r2SCAN meta-GGA predicts that CsCuScS3 (space group Cmcm, No. 63) has a states at the Fermi level per eV per atom of its element (Cu 3d) of 0.90, a states at the Fermi level per eV per atom of its element (Sc 3d) of 0.10 and a states at the Fermi level per eV per atom of its element (S 3p) of 0.62. r2SCAN+rVV10 gives RbNa2SbBr6 (space group R3) a band centre from the valence band top (filled shells, Br 4p) of -1.58 eV. r2SCAN+U+rVV10 gives RbVBr3 (space group P63/mmc, No. 194) a density of 4.22 g/cm³. r2SCAN meta-GGA predicts that Zr2TiNi3PdAs4 (space group Pm) has a nearest neighbours (Ni–As) of 2.38 Å, a nearest neighbours (Pd–As) of 2.48 Å, a nearest neighbours (Ti–As) of 2.49 Å, a nearest neighbours (Zr–As) of 2.70 Å and a nearest neighbours (Zr–Ni) of 2.72 Å. r2SCAN+rVV10 gives AuRhTe4 (space group P2/m, No. 10) a bulk modulus of 41 GPa. r2SCAN meta-GGA gives LaPd2Zn5 (space group Immm, No. 71) an absorption of a small sphere in water (400 to 700 nm) of 24 μm²/μm³ and an absorption of a small sphere in water (700 to 1350 nm) of 2.7 μm²/μm³. r2SCAN meta-GGA predicts that LaSnSbO6 (space group P312, No. 149) has a mean electron effective mass of 0.48 m_e. r2SCAN meta-GGA predicts that RbBa(CO3)2 (space group C2/c) has a net magnetic moment of 0.10 μB/atom. r2SCAN meta-GGA gives Cs2(O2)F6 (space group P1, No. 1) a nearest neighbours (O–O) of 1.16 Å, a nearest neighbours (F–F) of 1.65 Å, a nearest neighbours (O–F) of 1.70 Å and a nearest neighbours (Cs–F) of 2.95 Å. r2SCAN meta-GGA predicts that HfZr3C2Se2 (space group P3m1, No. 156) has a formation energy of -1.37 eV/atom. r2SCAN meta-GGA gives Mg2Ni7 (space group C2/m, No. 12) a bulk modulus of 148 GPa. r2SCAN meta-GGA gives CaIrAlSi2 (space group I-4m2) a mean Bader charge (Ca) of 1.36 e, a mean Bader charge (Ir) of -1.89 e, a mean Bader charge (Al) of 2.06 e and a mean Bader charge (Si) of -0.76 e. r2SCAN meta-GGA gives Cs3BaTc2O8 (space group P-3m1, No. 164) a mean spins with what they induce (Tc) of 1.5 μB. r2SCAN+rVV10 gives TlSnBrF2 (space group P21/m, No. 11) a distance to the next valence band of 0.21 eV. r2SCAN + SOC predicts that NH4TiOF3 (space group Pma2, No. 28) has a valence spin splitting of 12 meV, a conduction spin splitting of 5 meV and a conduction spin splitting coefficient α of 0.07 eV Å. r2SCAN meta-GGA predicts that Sr4Al3Sn (space group Pmm2, No. 25) has a net spin moment (with spin-orbit coupling) of 0.59 μB per formula unit.